Computed values

InGaZnO4 with an amorphous structure, Ga atom (bonded to 5 O; to 6 O without the defect; 2.25 Å from the defect) at an O vacancy (charge 0; the missing O was bonded to 2 In, 1 Ga and 1 Zn; nearest metals In at 1.8 Å, Zn at 1.9 Å, Ga at 2.2 Å, In at 2.7 Å and Zn at 3.2 Å) by r2SCAN (remark: such values missed their lab check; a learned potential made the glass) → quadrupole coupling C_Q of ⁷¹Ga 20.0 MHz, field-gradient asymmetry η 0.07